DFT results

At the PBEsol+DMFT level, Zn substituting for Ge in Mn2PtGe (P4/mmm) (1 out of 8) shows a largest long-lived d-shell local moment in the paramagnetic state of 3.483 μB and a largest equal-time local magnetic moment of any d shell of 3.651 μB.

At the PBEsol+DMFT level, Ta substituting for Co in Heusler TiCo2Al (Fm-3m) (25% Ta substitution) shows a largest long-lived d-shell local moment in the paramagnetic state of 0.299 μB and a largest equal-time local magnetic moment of any d shell of 1.610 μB.

At the PBEsol+DMFT level, In substituting for Ti in L12 TiIr3 (1 out of 8) shows a largest long-lived d-shell local moment in the paramagnetic state of 0.064 μB and a largest equal-time local magnetic moment of any d shell of 1.567 μB.

According to PBEsol+DMFT, Ga substituting for Si in Pt2Co2SiGe (P4mm) (1 in 4) has a largest long-lived d-shell local moment in the paramagnetic state of 0.618 μB and a largest equal-time local magnetic moment of any d shell of 1.488 μB.

At the PBEsol+DMFT level, TaCrB4 (P6/mmm) shows a largest long-lived d-shell local moment in the paramagnetic state of 0.998 μB and a largest equal-time local magnetic moment of any d shell of 2.128 μB.

According to PBEsol+DMFT, the (11-20) PtNi2Cu3 surface (P3m1) (slab thickness = 3.9 Å) has a largest long-lived d-shell local moment in the paramagnetic state of 0.725 μB, a largest equal-time local magnetic moment of any d shell of 1.031 μB and a quasiparticle mass renormalization of 2.489.

According to PBEsol+DMFT, a (100) surface slab of TiAu (thickness ≈ 14 Å, Ag substituted for the outermost Au) has a largest long-lived d-shell local moment in the paramagnetic state of 0.774 μB, a largest equal-time local magnetic moment of any d shell of 1.824 μB and a quasiparticle mass renormalization of 1.573.

According to PBEsol+DMFT, Se substituting for O in lithium cuprate (C2/m) (1 out of 12) has a largest long-lived d-shell local moment in the paramagnetic state of 0.856 μB and a largest equal-time local magnetic moment of any d shell of 0.950 μB.

According to PBEsol+DMFT, the (100) copper bismuth oxide surface (I4/mmm) (slab thickness = 5.9 Å) has a largest long-lived d-shell local moment in the paramagnetic state of 0.216 μB, a largest equal-time local magnetic moment of any d shell of 0.878 μB and a quasiparticle mass renormalization of 1.138.

At the PBEsol+DMFT level, the (110) surface of HfNbMn2 (Fm-3m) (8.7 Å film) shows a largest long-lived d-shell local moment in the paramagnetic state of 1.428 μB, a largest equal-time local magnetic moment of any d shell of 2.414 μB and a quasiparticle mass renormalization of 2.014.

According to PBEsol+DMFT, Hf substituting for Zr in Ba2ZrRhO6 (Fm-3m) (1 out of 4) has a largest long-lived d-shell local moment in the paramagnetic state of 0.754 μB and a largest equal-time local magnetic moment of any d shell of 1.401 μB.

According to PBEsol+DMFT, S substituting for P in TiPt5P (P4/mmm) (1 in 4) has a largest long-lived d-shell local moment in the paramagnetic state of 0.204 μB and a largest equal-time local magnetic moment of any d shell of 1.565 μB.

According to PBEsol+DMFT, Ba2YFe3O8 (P4/mmm) (remark: not the ground state) has a largest long-lived d-shell local moment in the paramagnetic state of 4.654 μB and a largest equal-time local magnetic moment of any d shell of 4.686 μB.

At the PBEsol+DMFT level, Rh4CoNi4 (I4/mmm) shows a largest long-lived d-shell local moment in the paramagnetic state of 1.130 μB, a largest equal-time local magnetic moment of any d shell of 1.744 μB and a quasiparticle mass renormalization of 1.836.

At the PBEsol+DMFT level, the (100) BaLaFeO4 surface (I4mm) (slab thickness = 5.6 Å) shows a largest long-lived d-shell local moment in the paramagnetic state of 4.682 μB and a largest equal-time local magnetic moment of any d shell of 4.712 μB.

According to PBEsol+DMFT, the (100) GdCr2Si2 surface (I4/mmm) (slab thickness = 7.6 Å) has a largest long-lived d-shell local moment in the paramagnetic state of 2.446 μB and a largest equal-time local magnetic moment of any d shell of 3.055 μB.

According to PBEsol+DMFT, a neutral Si monovacancy in SrNi3Si2 (P6_3/mmc) (36 atoms per supercell) has a largest long-lived d-shell local moment in the paramagnetic state of 0.077 μB and a largest equal-time local magnetic moment of any d shell of 1.012 μB.

According to PBEsol+DMFT, Fe5Si3 (P6_3/mcm) has a largest long-lived d-shell local moment in the paramagnetic state of 1.080 μB and a largest equal-time local magnetic moment of any d shell of 1.994 μB.

According to PBEsol+DMFT, the (001) WCo8 surface (I4/mmm) (slab thickness = 3.5 Å) has a largest long-lived d-shell local moment in the paramagnetic state of 0.932 μB, a largest equal-time local magnetic moment of any d shell of 1.629 μB and a quasiparticle mass renormalization of 2.821.

At the PBEsol+DMFT level, Fe substituting for Mn in VMn2Al5 (I4/mmm) (1 out of 8) shows a largest long-lived d-shell local moment in the paramagnetic state of 2.186 μB and a largest equal-time local magnetic moment of any d shell of 2.700 μB.

At the PBEsol+DMFT level, tavorite-type FeSO4F (C2/c) (remark: not the ground state) shows a largest long-lived d-shell local moment in the paramagnetic state of 4.749 μB and a largest equal-time local magnetic moment of any d shell of 4.772 μB.

According to PBEsol+DMFT, Ni substituting for Ru in RuPd7 (Fm-3m) (1 out of 4) has a largest long-lived d-shell local moment in the paramagnetic state of 0.795 μB and a largest equal-time local magnetic moment of any d shell of 1.783 μB.

At the PBEsol+DMFT level, Co2P2O7 (C2/m) shows a largest long-lived d-shell local moment in the paramagnetic state of 2.915 μB and a largest equal-time local magnetic moment of any d shell of 2.930 μB.

According to PBEsol+DMFT, MnRhTe (F-43m) has a largest long-lived d-shell local moment in the paramagnetic state of 3.892 μB and a largest equal-time local magnetic moment of any d shell of 3.992 μB.

At the PBEsol+DMFT level, MgCdCoAs2O8 (P1) shows a largest long-lived d-shell local moment in the paramagnetic state of 2.887 μB and a largest equal-time local magnetic moment of any d shell of 2.910 μB.

At the PBEsol+DMFT level, C substituting for S (6-fold site) in Nb3S4 (P6_3/m) (1 out of 16) shows a largest long-lived d-shell local moment in the paramagnetic state of 0.229 μB and a largest equal-time local magnetic moment of any d shell of 1.696 μB.

At the PBEsol+DMFT level, La2Pd2O5 (P4_2/m) shows a largest long-lived d-shell local moment in the paramagnetic state of 0.006 μB and a largest equal-time local magnetic moment of any d shell of 0.871 μB.

At the PBEsol+DMFT level, Lu substituting for Sn in Mn3Sn (P6_3/mmc) (1 out of 6) shows a largest long-lived d-shell local moment in the paramagnetic state of 2.172 μB and a largest equal-time local magnetic moment of any d shell of 2.767 μB.

According to PBEsol+DMFT, neutral antisite Al on the La sublattice in La3VAlS7 (P6_3) (24 atoms per supercell) (remark: not the ground state) has a largest long-lived d-shell local moment in the paramagnetic state of 2.873 μB and a largest equal-time local magnetic moment of any d shell of 3.049 μB.

According to PBEsol+DMFT, IrPtCo6Si4 (Pm) has a largest long-lived d-shell local moment in the paramagnetic state of 0.371 μB, a largest equal-time local magnetic moment of any d shell of 1.421 μB and a quasiparticle mass renormalization of 1.542.

According to PBEsol+DMFT, Na2Fe2OSe2 (I4/mmm) has a largest long-lived d-shell local moment in the paramagnetic state of 3.504 μB and a largest equal-time local magnetic moment of any d shell of 3.563 μB.

At the PBEsol+DMFT level, a neutral Ti-on-Al antisite (site 2 of 2) in TiMnIr2Co2Al2 (P-4m2) (32-atom cell) shows a largest long-lived d-shell local moment in the paramagnetic state of 3.550 μB and a largest equal-time local magnetic moment of any d shell of 3.715 μB.